First-principles data

At the r2SCAN level, intermetallic AgAu2Sn [Pmm2] (uniaxial strain ε = +2.4% along [010]) shows a first-shell Ag bond distance (max.) of 3.037 angstrom and a mean lateral strain ε_lat of -0.994 %.